Within rev-vdW-DF2 with spin-orbit coupling, 1L-SnSe2 on polar 1L-Al2Se3 (α-In2Se3 type) (SnSe2 (1×1) on the four-coordinate face of the polar monolayer (1×1), the latter strained to match and polarized toward the interface) (remark: not checked against measurements; rough, as the gap is nearly or fully closed) is found to have a valence band maximum relative to the vacuum above (at Γ) of -5.430 eV, a share of the valence band maximum on layer 1 from the bottom of 100 %, a share of the valence band maximum on layer 2 from the bottom of 0.00 %, a conduction band minimum relative to the vacuum above (at M) of -5.426 eV, a share of the conduction band minimum on layer 1 from the bottom of 5 % and a share of the conduction band minimum on layer 2 from the bottom of 95 %. carbon-doped cubic BN (space group F-43m), 6.25% N-site substitution, 5.3×10²¹ cm⁻³ (without spin-orbit coupling, periodic arrangement of neutral dopant atoms, undoped bulk r2SCAN cell dimensions) was studied in LAK on r2SCAN geometries (remark: not checked against measurements; the Fermi level is uncertain), where its Fermi level below the valence band edge equals 0.388 eV and its Fermi level below the conduction band edge equals 5.562 eV. Ta self-diffusion along the Σ5 (210)[001] symmetric tilt grain boundary in bcc Ta was studied in RPBE (remark: the same calculation in r2SCAN missed its lab check), where its activation energy including any defect formation (along [001]) equals 2.25 eV, its activation energy including any defect formation (along [1-20]) equals 1.82 eV and its activation energy in the easiest direction minus the bulk's equals -1.76 eV. Within r2SCAN+rVV10, antipolar orthorhombic (Pbca) ZrO2 with Al on 6.25% of the cation sites and Cl on 3.12% of the anion sites (stress-free, one quasi-random Zr30Al2O62Cl2 cell) is found to have an effective coordination number of Cl of 2.5 and a mean bond length of Cl of 2.463 Å. Within HISS, Mg at the Hf position neighboring Ti at the Hf position in baddeleyite-type hafnium(IV) oxide (μ_tot(q = -1) = 1 μB, μ_tot(q = -2) = 0 μB) (remark: one charge is never the lowest (negative U); the carrier changes its orbital on the way; such barriers missed their lab check, and real ones can be far lower) is found to have a classical capture barrier from the configuration-coordinate curves (electron capture at charge -1) of 2.14 eV and a Marcus capture barrier (electron capture at charge -1) of 1.95 eV. Within CCSD(T)//ωB97X-D3(BJ), the gas-phase dissociation Ga(SiMe3)Cl2 → GaCl2 + SiMe3 (remark: not checked against measurements) is found to have a bond dissociation energy at 0 K of 3.19 eV. Within optB88-vdW//rev-vdW-DF2, bond scission in adsorbed SiClI yielding SiCl* + I* on the Ni/Si termination of NiSi(010) (Miller indices for b < a < c) (remark: the same calculation in rev-vdW-DF2 missed its lab check) is found to have an activation barrier from the adsorbed reactant of 0.23 eV. Within r2SCAN+rVV10, single C atom on free-standing 1L h-BN with a 5-7-7-5 Stone–Wales defect (the relaxed defect's two sides differ, and one is called the upper, at its deepest site) (remark: bonds of the sheet break open; new bonds form within the sheet; the atom heals the defect; a lower state that displaces an atom of the sheet isn't counted) is found to have a net spin moment of 2 μB. Lu-substituted polar orthorhombic Hf0.5Zr0.5O2 with Lu on 6.25% of cation sites and 1.56% of the O sites vacant to compensate it ((111) film, equibiaxial strain -2%, one SQS realization (Hf15Zr15Lu2O63), lowest unconstrained path found for polarization switching in 32 f.u.) was studied in DFT-PBEsol (remark: not checked against measurements), where its switching barrier equals 31.0 meV per formula unit. The etch step (*Si)(*SiH)2Si• + COF2(g) → (*Si)(*SiH)2SiF + COF(g) (the dangling bond taking F from COF2) on Si(110) with a single hydrogen atom chemisorbed on each first-layer silicon atom (simulation box with 1.25 nm² in-plane area) was studied in r2SCAN+rVV10 (remark: this method missed its lab check on barriers; semilocal DFT tends to lower or remove radicals' barriers), where its activation barrier (from the adsorbed state) equals 1.11 eV, its transition-state energy (relative to the separated reactants) equals 0.91 eV, its reverse barrier (from the adsorbed products) equals 1.61 eV and its overall barrier (largest rise from any state to a later one, desorption included) equals 1.11 eV. Within PBEsol on rescaled r2SCAN geometries, the N-O pair (interstitial N and interstitial O) in hexagonal Ru (elemental ruthenium) (P63/mmc, #194) (96-site supercell, pair separation 3.16 Å, 1 common host neighbor, N coordinated by 6 Ru and O by 4 Ru) (remark: not checked against measurements) is found to have a binding energy (positive if they attract) of -0.163 eV. The reaction Al* + In(CH3)3(g) → [1 In in Al's place]* + Al(CH3)3(g) at a top Al atom (originally bonded to 3 O) on bare (0001) surface of α-Al2O3 (periodic surface cell, 1.37 nm² in area) was studied in ωB97M-V//r2SCAN+rVV10 (remark: not checked against measurements), where its reaction energy of the conversion equals 3.26 eV. Within optB88-vdW on rev-vdW-DF2 geometries, an ordered monolayer of the sulfonic acid C12H26O3S (R-SO3H → RSO3* + ½ H2, R = dodecyl) on bare Ir(111) (remark: this kind of calculation missed its lab check) is found to have a packing density with the lowest energy per molecule (out of 3.93, 4.49 and 5.24) of 3.93 molecules/nm². [Hg(NO3)2(H2O)4] in water (distorted octahedral, singlet, ligand bound by 2 O; ligand, in any protonation state: nitrate) was studied in B3LYP-D4/C-PCM with no outer waters, where its shortest bond length from Hg to the ligand's O equals 2.454 Å, its longest bond length from Hg to the ligand's O equals 2.479 Å, its shortest bond length from Hg to water equals 2.382 Å and its longest bond length from Hg to water equals 2.420 Å. Within r2SCAN with semicore states, a Zn atom (bonded to 5 O at 1.94 to 2.16 Å) in a-GaZnO (Ga:Zn = 1:5) (quenched structure 7, no defects) (remark: such values missed their lab check; a learned potential made the glass) is found to have a quadrupole coupling C_Q of ⁶⁷Zn of 20.2 MHz. gaseous ScCl3(thf) (name: trichloro(tetrahydrofuran)scandium) was studied in ωB97X-D3(BJ), where its largest Cl-Sc-O angle equals 103 degrees.